Calculated properties

compound  case  functional  remark  core-level Si 2p binding-energy shift (relative to the same atom without the defect) [eV]
SiO2 on Si(001) (model 2)  Si atom (bonded to 1 O at 1.66 Å and 3 Si at 2.33 to 2.47 Å; 1.4 Å from the defect's centre; 0.3 Å into the amorphous SiO2 from the interface) at an O vacancy (charge 0; 1.4 Å into the amorphous SiO2 from the interface) in a stack  r2SCAN ΔSCF on HSE06 geometries  atoms' shifts narrowly missed their lab check; one small model of the interface; the frozen core made Si's shifts 12% too large in test molecules  -0.66